{"compound": "Ba2MoO4", "space_group": "I4/mmm, tetragonal", "method": "r2SCAN", "theoretical density [g/cc]": 6.57, "E_hull (compound itself excluded from the hull) [meV atom⁻¹]": -9, "cohesive energy per atom [eV per atom]": 5.71, "density of states at the Fermi level [per eV per atom]": 0.19}
{"compound": "PbCuOSe", "space_group": "I4/mmm, tetragonal", "method": "r2SCAN", "optical transmission window width above the lowest-energy plasmon [eV]": 0.53, "width of the photon-energy range with indefinite permittivity [eV]": 0.60, "chroma": 31, "L* colour parameter": 58, "a* (+ red, − green)": 16, "CIELAB b*": 27}
{"compound": "Ti2Co3Sn2", "space_group": "R3m, rhombohedral", "method": "r2SCAN", "bulk modulus K [GPa]": 150}
{"compound": "LiTlS", "space_group": "P4/nmm, tetragonal", "system": "temperature: 900, bands: hse06, carriers: electrons, doping: 19", "method": "derived from AMSET without the carriers' screening of phonons (r2SCAN's bands fitted to HSE06's, with spin-orbit coupling), and from the phonons' Boltzmann equation (r2SCAN+rVV10)", "ZT_max (n-type, T = 900 K, κ_ph scaled from 300 K)": 1.29}
{"compound": "BaNbO2N", "space_group": "Pmc21, orthorhombic", "method": "r2SCAN", "modulus of elasticity in shear [GPa]": 69, "tensile modulus [GPa]": 169}
{"compound": "CaPrSe2", "space_group": "P4/mmm", "method": "r2SCAN", "modulus of elasticity in shear [GPa]": 39, "tensile modulus [GPa]": 97}
{"compound": "post-perovskite CaPtO3", "system": "temperature: 300", "method": "r2SCAN", "c-axis κ_lat at 300 K from first-principles Boltzmann transport (r²SCAN) [W m-1 K-1]": 22.05}
{"compound": "vanadium pentoxide", "space_group": "C2, monoclinic", "method": "r2SCAN+rVV10", "lowest optic-mode frequency ω_opt,min [cm⁻¹]": -141, "maximum zone-center phonon frequency with LO-TO splitting [cm⁻¹]": 1053}
{"compound": "zeta-Fe2N-type divanadium carbide", "method": "r2SCAN", "modulus of elasticity in shear [GPa]": 125, "tensile modulus [GPa]": 324}
{"compound": "Pd3As2Se8", "space_group": "P-3m1, trigonal", "method": "r2SCAN+rVV10", "formation enthalpy [eV per atom]": -0.16}
{"compound": "Sn3AsTe2", "space_group": "P-3m1", "method": "r2SCAN+rVV10", "spin polarization P of the electric current (P < 0 for minority spin) [%]": 0.00, "√⟨v_F²⟩ [10⁵ m/s]": 7.63, "minimum plasma frequency over all directions [eV]": 4.48, "resistivity–mean free path product [10⁻¹⁶ Ω m²]": 18.8, "ρ × λ (best axis) [10⁻¹⁶ Ω m²]": 18.2, "ρ_0λ along the worst transport axis [10⁻¹⁶ Ω m²]": 20.4}
{"compound": "La2ZnSb4", "space_group": "P-4m2, tetragonal", "method": "PBEsol", "bulk modulus K [GPa]": 63}
{"compound": "CaB2C14", "space_group": "Cmm2, orthorhombic", "method": "r2SCAN", "orientationally averaged coefficient of linear thermal expansion α_L at 300 K from fully quasiharmonic r²SCAN calculations [×10⁻⁶ K⁻¹]": 0.0, "fraction of the positive contribution to thermal expansion canceled by modes with negative Grüneisen parameters at 300 K (r2SCAN) [%]": 100}
{"compound": "Cu2Au2TiS4", "space_group": "P42/mcm, tetragonal", "method": "an optimally tuned hybrid with spin-orbit coupling", "calculated electronic band gap [eV]": 2.43}
{"compound": "Sc4NbV3Ir8Sb8", "space_group": "P-4, tetragonal", "method": "r2SCAN", "E_hull (compound itself excluded from the hull) [meV atom⁻¹]": 6}
{"compound": "gallium selenide", "space_group": "Pnnm, orthorhombic", "method": "r2SCANh, of the electrons alone, at long wavelengths", "Δn": 0.088, "real part of the refractive index": 2.665, "observed": "GaSe (phase not stated): size of the birefringence 0.35 (single crystal, approximate), refractive index 2.6 (mid-infrared)"}
{"compound": "RbBiS2", "space_group": "R-3m, rhombohedral", "method": "r2SCAN, of the electrons alone, at long wavelengths", "Δn": 0.721, "real part of the refractive index": 2.616}
{"compound": "EuTa2WS6", "space_group": "Amm2, orthorhombic", "system": "temperature: 300", "method": "Boltzmann equation in PET-OMat, on a structure that the potential relaxed and DFT didn't", "mean phonon thermal conductivity κ_ph at 300 K from the Peierls-Boltzmann equation with a learned interatomic potential [W m-1 K-1]": 7.86, "maximum directional lattice thermal conductivity κ_lat at T = 300 K (BTE with MLIP force constants) [W m-1 K-1]": 11.46, "lattice thermal conductivity along the least conductive direction at 300 K (BTE, machine-learned potential) [W m-1 K-1]": 1.99, "ratio of maximum to minimum directional lattice thermal conductivity at 300 K from the Boltzmann transport equation with a machine learning interatomic potential": 5.75, "average lattice thermal conductivity without isotope scattering at 300 K from the Boltzmann transport equation with a machine-learned interatomic potential [W m-1 K-1]": 8.08, "avg. phonon linewidth/frequency (300 K, BTE, ML potential) [%]": 0.42}
{"compound": "NaMoO2", "space_group": "P63/mmc, hexagonal", "method": "r2SCAN+U", "largest local moment [μB]": 1.75, "magnetization [T]": 0.00, "energy of the lowest non-ferromagnetic order relative to the ferromagnetic state [meV per magnetic atom]": -131}
{"compound": "K2Cu2(SeO3)3", "space_group": "P21/c", "method": "r2SCAN+U", "calculated direct band gap [eV]": 2.07}
{"compound": "PtSi2", "space_group": "P4/mmm", "method": "r2SCAN", "spin polarization P of the electric current (P < 0 for minority spin) [%]": 0.00, "minimum plasma frequency over all directions [eV]": 5.71, "max. eigenvalue of the ω_p tensor [eV]": 5.79, "resistivity–mean free path product [10⁻¹⁶ Ω m²]": 13.9, "ρ × λ (best axis) [10⁻¹⁶ Ω m²]": 13.1, "ρ_0λ along the worst transport axis [10⁻¹⁶ Ω m²]": 14.3}
{"compound": "In4GaN5", "space_group": "P42/mnm", "system": "(100) surface", "method": "r2SCAN+rVV10", "surface energy [J/m2]": 1.22}
{"compound": "Mg2NiCuSnSb", "space_group": "R3m, rhombohedral", "method": "r2SCAN+rVV10", "modulus of elasticity in shear [GPa]": 45, "tensile modulus [GPa]": 115}
{"compound": "antimony trioxide", "space_group": "P212121, orthorhombic", "method": "r2SCAN, at 0 K, by one route", "spontaneous polarization P_s [μC cm⁻²]": 0}